[SCAN] CsHgBrI2 [P2_1/m, monoclinic], (010) surface, film 16.8 angstroms in thickness: electron affinity χ = 3.9 eV
[r2SCAN+D3(BJ)] ordered Zr0.5Ti0.5Te2 [P2/m, monoclinic], point defect N_i^×, 48-atom simulation cell: density of states N(E) averaged over approximately E_F ± 0.4 eV = 0.311 states/eV per atom
[DFT-r2SCAN] NpAl3 [Pm-3m], neutral Al vacancy, 32-atom cell, Al-rich (remark: doubtful: it includes the strain energy of another functional's geometry): formation energy = 1.2 eV
[DFT-PBEsol] Fe3Ni2Pt4 [Imm2, orthorhombic]: ΔH_f = -0.2 eV per atom
[AM05] Cs2BrClF2 [I4mm], neutral Cs vacancy (site 2 of 2), 30-atom cell, from the pure elements (remark: doubtful: it includes the strain energy of another functional's geometry): formation energy = 5.4 eV
[rVV10] Hf2NbSnS8 [P2/m, monoclinic], point defect As_S (next to 1 Hf and 2 Sn), substitution level 1/16: density of states N(E) averaged over approximately E_F ± 0.4 eV = 0.253 states/eV per atom
[HSE12s] ZrAuIn [F-43m, cubic]: calculated bandgap = 0.5 eV
[DFT-r2SCAN] platinum silicide [I4/mcm, tetragonal]: a = 8.233 Å, unit-cell edge length c = 4.630 Å, volumetric mass density = 9.448 g cm⁻³, mean nearest-neighbour distance = 2.425 Å, shortest nearest-neighbor distance = 2.425 Å; vs observed: PtSi (Pnma): density 12.4 g/cm³ (300 K)
[r2SCAN+SOC] Mo4Al3 [I4/mmm, tetragonal]: density of states N(E) averaged over approximately E_F ± 0.4 eV = 0.493 states/eV per atom
[DFT-PBEsol] BaAgBiSe3 [P2_1/m, monoclinic]: incompressibility = 40 GPa
[DFT-r2SCAN] TaPdZn2 [P4/mmm], neutral Zn-on-Ta antisite, 32-atom cell: mean radial shift ⟨Δr⟩ of the defect's first neighbours (negative if inward) = -0.021 Å, max. displacement of host atoms = 0.060 Å
[DFT-PBEsol] RbK2SnSb3 [Cm, monoclinic], (010) surface, film 8.6 angstroms in thickness: electron affinity χ = 3.3 eV